Relaxed structures from a DFT study of RhCl3 adsorbed on Al/Rh-terminated RhAl(110) precovered with 5.9 Cl per nm²

They can include metastable forms and reference structures, such as a clean host or a free molecule. Learned potentials proposed many of the starting structures, and made any amorphous part.

A slab (Al32Cl9Rh33), relaxed in rev-vdW-DF2 with the first 32 atoms held:
74
Lattice="10.3569 0 0 -3.4523 9.7646 0 0 0 22.5" pbc="T T F"
Rh 0.863 1.221 6
Al 3.452 1.221 6
Rh 6.042 1.221 6
Al 8.631 1.221 6
Al 0 3.662 6
Rh 2.589 3.662 6
Al 5.178 3.662 6
Rh 7.768 3.662 6
Rh -0.863 6.103 6
Al 1.726 6.103 6
Rh 4.315 6.103 6
Al 6.905 6.103 6
Al -1.726 8.544 6
Rh 0.863 8.544 6
Al 3.452 8.544 6
Rh 6.042 8.544 6
Al 0 0 8.114
Rh 2.589 0 8.114
Al 5.178 0 8.114
Rh 7.768 0 8.114
Rh -0.863 2.441 8.114
Al 1.726 2.441 8.114
Rh 4.315 2.441 8.114
Al 6.905 2.441 8.114
Al -1.726 4.882 8.114
Rh 0.863 4.882 8.114
Al 3.452 4.882 8.114
Rh 6.042 4.882 8.114
Rh -2.589 7.324 8.114
Al 0 7.324 8.114
Rh 2.589 7.324 8.114
Al 5.179 7.324 8.114
Rh 0.82 1.247 10.223
Al 3.444 1.211 10.219
Rh 6.056 1.207 10.211
Al 8.627 1.223 10.243
Rh 2.587 3.665 10.201
Al 5.178 3.66 10.204
Rh 7.786 3.66 10.208
Rh -0.845 6.086 10.211
Al 1.72 6.102 10.225
Rh 4.311 6.11 10.215
Al 6.907 6.093 10.214
Al -1.732 8.546 10.211
Al 3.46 8.539 10.204
Rh 6.061 8.534 10.195
Rh 0.849 8.557 10.207
Al 0.001 3.667 10.268
Rh 4.26 2.475 12.176
Rh 6.092 4.809 12.183
Rh 2.642 7.29 12.172
Rh 7.701 7.333 12.188
Rh -0.864 9.726 12.195
Rh 4.273 9.742 12.2
Rh 9.476 2.441 12.334
Rh 0.867 4.917 12.286
Al 6.907 2.416 12.418
Al 1.767 2.45 12.381
Al -0.002 7.327 12.426
Al -1.714 4.899 12.518
Al 3.447 4.897 12.507
Al 6.878 9.75 12.455
Al 1.702 9.759 12.508
Al 5.19 7.287 12.563
Cl 5.571 1.72 14.275
Cl 1.332 8.069 14.314
Cl 4.8 5.141 14.37
Cl -2.028 6.257 14.386
Cl 4.828 8.617 14.42
Cl 1.161 0.101 14.515
Rh 1.003 2.467 14.682
Cl 8.989 2.479 14.706
Cl 1.042 4.784 14.743
Cl 2.884 2.418 15.926

A slab (Al32Cl9Rh33), relaxed in rev-vdW-DF2 with the first 32 atoms held:
74
Lattice="10.3569 0 0 -3.4523 9.7646 0 0 0 22.5" pbc="T T F"
Rh 0.863 1.221 6
Al 3.452 1.221 6
Rh 6.042 1.221 6
Al 8.631 1.221 6
Al 0 3.662 6
Rh 2.589 3.662 6
Al 5.178 3.662 6
Rh 7.768 3.662 6
Rh -0.863 6.103 6
Al 1.726 6.103 6
Rh 4.315 6.103 6
Al 6.905 6.103 6
Al -1.726 8.544 6
Rh 0.863 8.544 6
Al 3.452 8.544 6
Rh 6.042 8.544 6
Al 0 0 8.114
Rh 2.589 0 8.114
Al 5.178 0 8.114
Rh 7.768 0 8.114
Rh -0.863 2.441 8.114
Al 1.726 2.441 8.114
Rh 4.315 2.441 8.114
Al 6.905 2.441 8.114
Al -1.726 4.882 8.114
Rh 0.863 4.882 8.114
Al 3.452 4.882 8.114
Rh 6.042 4.882 8.114
Rh -2.589 7.324 8.114
Al 0 7.324 8.114
Rh 2.589 7.324 8.114
Al 5.179 7.324 8.114
Rh 0.836 1.24 10.223
Al 3.435 1.219 10.216
Rh 6.04 1.222 10.198
Al 8.634 1.223 10.244
Rh 2.571 3.674 10.214
Al 5.166 3.662 10.201
Rh 7.776 3.667 10.205
Rh -0.856 6.094 10.22
Al 1.722 6.11 10.249
Rh 4.312 6.101 10.206
Al 6.908 6.096 10.223
Al -1.737 8.547 10.221
Rh 0.861 8.541 10.196
Al 3.462 8.545 10.185
Rh 6.056 8.54 10.184
Al 0.002 3.67 10.264
Rh 2.494 0.035 12.184
Rh 4.224 2.485 12.167
Rh 6.051 4.808 12.185
Rh 2.597 7.414 12.188
Rh 7.663 7.371 12.206
Rh 4.287 9.75 12.172
Rh 9.455 2.48 12.293
Rh 0.826 4.929 12.306
Al 5.116 0.021 12.417
Al 6.88 2.417 12.402
Al 0.013 7.327 12.42
Al 5.198 7.301 12.417
Al 1.713 2.422 12.524
Al 3.385 4.929 12.472
Al 8.603 4.93 12.539
Al 10.32 0.024 12.669
Cl 5.547 1.558 14.229
Cl 4.699 4.869 14.342
Cl 4.032 8.104 14.272
Cl 0.041 8.706 14.283
Cl 8.149 6.228 14.387
Cl 8.672 2.837 14.625
Rh 0.639 2.432 14.75
Cl 1.04 4.737 14.738
Cl 0.116 0.118 14.954
Cl 2.624 2.1 15.777

A slab (Al32Cl9Rh33), relaxed in rev-vdW-DF2 with the first 32 atoms held:
74
Lattice="10.3569 0 0 -3.4523 9.7646 0 0 0 22.5" pbc="T T F"
Rh 0.863 1.221 6
Al 3.452 1.221 6
Rh 6.042 1.221 6
Al 8.631 1.221 6
Al 0 3.662 6
Rh 2.589 3.662 6
Al 5.178 3.662 6
Rh 7.768 3.662 6
Rh -0.863 6.103 6
Al 1.726 6.103 6
Rh 4.315 6.103 6
Al 6.905 6.103 6
Al -1.726 8.544 6
Rh 0.863 8.544 6
Al 3.452 8.544 6
Rh 6.042 8.544 6
Al 0 0 8.114
Rh 2.589 0 8.114
Al 5.178 0 8.114
Rh 7.768 0 8.114
Rh -0.863 2.441 8.114
Al 1.726 2.441 8.114
Rh 4.315 2.441 8.114
Al 6.905 2.441 8.114
Al -1.726 4.882 8.114
Rh 0.863 4.882 8.114
Al 3.452 4.882 8.114
Rh 6.042 4.882 8.114
Rh -2.589 7.324 8.114
Al 0 7.324 8.114
Rh 2.589 7.324 8.114
Al 5.179 7.324 8.114
Rh 0.849 1.235 10.217
Al 3.444 1.219 10.223
Rh 6.034 1.212 10.199
Al 8.646 1.228 10.235
Rh 2.565 3.68 10.21
Al 5.175 3.658 10.189
Rh 7.791 3.662 10.196
Rh -0.863 6.1 10.222
Al 1.718 6.111 10.235
Rh 4.321 6.091 10.208
Al 6.906 6.093 10.232
Al -1.739 8.547 10.226
Rh 0.872 8.534 10.207
Al 3.465 8.541 10.198
Rh 6.045 8.543 10.188
Al 0.006 3.675 10.253
Rh 2.505 0.03 12.196
Rh 4.321 2.455 12.163
Rh 6.071 4.779 12.187
Rh 2.596 7.395 12.191
Rh 7.662 7.368 12.219
Rh 4.387 9.73 12.17
Rh -0.861 2.485 12.275
Rh 0.825 4.938 12.289
Al 6.914 2.397 12.36
Al 3.388 4.922 12.397
Al 0.01 7.327 12.432
Al 5.127 0.01 12.474
Al 1.747 2.413 12.47
Al 5.194 7.294 12.472
Al -1.744 4.929 12.605
Al 10.342 0.018 12.718
Cl 4.635 4.183 14.203
Cl 6.452 0.888 14.251
Cl 0.075 8.746 14.293
Cl 8.119 6.291 14.419
Cl 3.928 7.362 14.383
Cl 8.807 3.04 14.61
Rh 0.73 2.442 14.72
Cl 1.215 4.724 14.703
Cl 0.071 0.159 14.994
Cl 2.709 1.981 15.725

A slab (Al32Cl9Rh33), relaxed in rev-vdW-DF2 with the first 32 atoms held:
74
Lattice="10.3569 0 0 -3.4523 9.7646 0 0 0 22.5" pbc="T T F"
Rh 0.863 1.221 6
Al 3.452 1.221 6
Rh 6.042 1.221 6
Al 8.631 1.221 6
Al 0 3.662 6
Rh 2.589 3.662 6
Al 5.178 3.662 6
Rh 7.768 3.662 6
Rh -0.863 6.103 6
Al 1.726 6.103 6
Rh 4.315 6.103 6
Al 6.905 6.103 6
Al -1.726 8.544 6
Rh 0.863 8.544 6
Al 3.452 8.544 6
Rh 6.042 8.544 6
Al 0 0 8.114
Rh 2.589 0 8.114
Al 5.178 0 8.114
Rh 7.768 0 8.114
Rh -0.863 2.441 8.114
Al 1.726 2.441 8.114
Rh 4.315 2.441 8.114
Al 6.905 2.441 8.114
Al -1.726 4.882 8.114
Rh 0.863 4.882 8.114
Al 3.452 4.882 8.114
Rh 6.042 4.882 8.114
Rh -2.589 7.324 8.114
Al 0 7.324 8.114
Rh 2.589 7.324 8.114
Al 5.179 7.324 8.114
Rh 0.82 1.247 10.223
Al 3.444 1.211 10.219
Rh 6.056 1.207 10.211
Al 8.627 1.223 10.244
Rh 2.587 3.665 10.201
Al 5.177 3.66 10.204
Rh 7.786 3.66 10.208
Rh -0.845 6.086 10.211
Al 1.72 6.101 10.225
Rh 4.31 6.11 10.215
Al 6.907 6.093 10.214
Al -1.732 8.546 10.211
Al 3.46 8.539 10.204
Rh 6.061 8.534 10.195
Rh 0.849 8.556 10.208
Al 0.001 3.667 10.268
Rh 4.26 2.475 12.175
Rh 6.091 4.81 12.184
Rh 2.641 7.29 12.172
Rh 7.7 7.333 12.188
Rh -0.865 9.727 12.195
Rh 4.274 9.742 12.201
Rh 9.476 2.442 12.335
Rh 0.866 4.917 12.287
Al 6.906 2.416 12.419
Al 1.767 2.451 12.381
Al -0.003 7.327 12.427
Al -1.716 4.9 12.517
Al 3.446 4.898 12.51
Al 1.702 9.759 12.508
Al 6.878 9.75 12.456
Al 5.19 7.288 12.562
Cl 5.568 1.718 14.274
Cl 1.332 8.069 14.314
Cl 4.8 5.139 14.372
Cl -2.026 6.262 14.386
Cl 4.826 8.615 14.42
Cl 1.156 0.101 14.517
Rh 0.999 2.468 14.681
Cl 8.984 2.482 14.708
Cl 1.039 4.785 14.744
Cl 2.881 2.42 15.923

A slab (Al32Cl9Rh33), relaxed in rev-vdW-DF2 with the first 32 atoms held:
74
Lattice="10.3569 0 0 -3.4523 9.7646 0 0 0 22.5" pbc="T T F"
Rh 0.863 1.221 6
Al 3.452 1.221 6
Rh 6.042 1.221 6
Al 8.631 1.221 6
Al 0 3.662 6
Rh 2.589 3.662 6
Al 5.178 3.662 6
Rh 7.768 3.662 6
Rh -0.863 6.103 6
Al 1.726 6.103 6
Rh 4.315 6.103 6
Al 6.905 6.103 6
Al -1.726 8.544 6
Rh 0.863 8.544 6
Al 3.452 8.544 6
Rh 6.042 8.544 6
Al 0 0 8.114
Rh 2.589 0 8.114
Al 5.178 0 8.114
Rh 7.768 0 8.114
Rh -0.863 2.441 8.114
Al 1.726 2.441 8.114
Rh 4.315 2.441 8.114
Al 6.905 2.441 8.114
Al -1.726 4.882 8.114
Rh 0.863 4.882 8.114
Al 3.452 4.882 8.114
Rh 6.042 4.882 8.114
Rh -2.589 7.324 8.114
Al 0 7.324 8.114
Rh 2.589 7.324 8.114
Al 5.179 7.324 8.114
Rh 0.863 1.224 10.202
Al 3.449 1.207 10.237
Rh 6.05 1.213 10.2
Al 8.632 1.216 10.236
Al -0.002 3.649 10.229
Rh 2.612 3.668 10.181
Al 5.177 3.669 10.215
Rh 7.779 3.662 10.234
Rh -0.848 6.098 10.208
Al 1.714 6.105 10.211
Rh 4.298 6.124 10.195
Al 6.902 6.096 10.22
Al 3.45 8.538 10.207
Rh 6.062 8.54 10.205
Rh 0.821 8.569 10.237
Al -1.741 8.548 10.25
Rh 4.275 2.456 12.194
Rh 0.817 4.872 12.209
Rh 6.031 4.85 12.196
Rh 2.602 7.269 12.182
Rh 7.68 7.316 12.213
Rh 4.23 9.761 12.183
Rh 9.512 2.378 12.261
Al 1.796 2.524 12.317
Rh -0.943 9.763 12.313
Al 6.857 2.433 12.444
Al -0.033 7.325 12.438
Al 3.431 4.901 12.489
Al 8.636 4.861 12.463
Al 5.154 7.311 12.49
Al 6.816 9.715 12.52
Al 1.709 9.759 12.474
Rh 1.004 1.374 14.28
Cl 8.072 2.628 14.34
Cl 1.326 7.406 14.336
Cl 4.954 1.282 14.366
Cl 4.657 4.941 14.417
Cl 8.209 6.038 14.364
Cl 4.924 8.634 14.379
Cl 0.914 3.838 14.48
Cl -1.314 9.211 14.66
Cl 0.47 1.489 16.499
